Computed values

Within PBEsol, NbTiO4 [Cmmm] (uniaxial strain ε = +2% along [001]) is found to have a computed band gap of 0.00 eV.

Within HSE06@PBE, Ga2CdS4 [Fd-3m] (uniaxial strain ε = +2.4% along [001]) is found to have a computed band gap of 2.30 eV. As measured, unstrained Ga2CdS4 (I-4) has a band gap of 3.4 eV (indirect, optical absorption).

In4SbP3 [P-43m] was studied in HSE06, where its computed band gap equals 0.78 eV.

Within PBE0, sphalerite-type CdSe (uniaxial strain ε = -1% along [110]) is found to have a computed band gap of 2.01 eV. When unstrained CdSe (sphalerite, F-43m) is measured, the band gap is 1.7 eV (300 K, direct).

Ge3Si7 [Cm] (uniaxial strain ε = -2.4% along [010]) was studied in HSE06@PBE, where its computed band gap equals 0.75 eV. As measured, Si0.70Ge0.30 (alloy, amorphous) has an optical gap of 1.5 eV (film, hydrogenated amorphous alloy).

RuCoPtSi6 [Fmm2] was studied in PBEsol, where its computed band gap equals 0.00 eV.

GeSiO4 [Cmmm] (ε_biax = -1.5% in the (001) plane) was studied in GW (G0W0@PBE), where its computed band gap equals 5.82 eV.

Within PBE, Li2MnNbO4 [Imma] is found to have a computed band gap of 0.00 eV.

HfAlLuO5 [Amm2] was studied in optB88-vdW, where its computed band gap equals 3.51 eV.

Within PBE+D3(BJ), Sn2CGe [P3m1] is found to have a computed band gap of 0.00 eV.

PtSSe [C2/m] (uniaxial strain ε = -1% along [001]) was studied in PBE+D3(BJ), where its computed band gap equals 0.00 eV.

Li2HfO3 [Immm] was studied in HSE06@PBE, where its computed band gap equals 5.91 eV.

Within PBE, TaLi2AsO6 [R3] (ε_biax = -1.2% in the (0001) plane) is found to have a computed band gap of 2.77 eV.

Within HSEsol, Ge2Sb2Se5 [Cm] is found to have a computed band gap of 0.24 eV.

Within HSEsol, Nb3TaP4 [P1] (remark: doubtful: the step to a band edge, which was taken from another method's bands, may not hold here) is found to have a computed band gap of 0.00 eV.

AgBaAs [P63/mmc] (ε_biax = +1.5% in the (10-10) plane) was studied in r2SCAN, where its computed band gap equals 0.20 eV.

Within HSE06@PBE, cubic SrHfO3 [Pm-3m] (-1.6% uniaxial strain along [110]) is found to have a computed band gap of 5.41 eV. When unstrained SrHfO3 (cubic perovskite, Pm-3m) is measured, the band gap is 6.1 eV.

Within PBE+D3(BJ), W4SeTe7 [Pm] (ε_biax = -1.5% in the (001) plane) is found to have a computed band gap of 0.00 eV.

Within HSE06@PBE, 2H-PbI2 (ε_biax = -3.6% in the (0001) plane) is found to have a computed band gap of 2.84 eV. In experiments on unstrained PbI2 (P-3m1), the band gap is 2.5 eV.

Within PBE, beta-Li3PO4 [Pmn21] is found to have a computed band gap of 5.92 eV. Measurements on Li3PO4 (γ, Pnma) find a band gap of 8.0 eV (single crystal).

Se5S [P1] (uniaxial strain ε = +2% along [001]) was studied in r2SCAN+D3(BJ), where its computed band gap equals 1.26 eV.

V2WNbO8 [Cmm2] (ε_biax = -2.4% in the (100) plane) was studied in PBEsol, where its computed band gap equals 0.00 eV.

Within GW (G0W0@PBE), KScO2 [R-3m] (+1.6% biaxial strain in the (0001) plane) is found to have a computed band gap of 5.81 eV.

Within HSEsol, NaNdO2 [I41/amd] (on the lattice of NaGdO2) is found to have a computed band gap of 3.81 eV.